[RPBE] sulfur diffusion along the (11-21)[1-100] symmetric tilt grain boundary in hexagonal close-packed ruthenium (remark: the same calculation in r2SCAN missed its lab check): E_m of the S–vacancy complex on Ru sites, ∥ [1-100] = 1.55 eV, E_m of the S–vacancy complex on Ru sites, ∥ [11-2-6] = 1.68 eV, E_m of the S interstitial/interstitialcy along [1-100] = 0.78 eV, E_m of the S interstitial/interstitialcy along [11-2-6] = 0.99 eV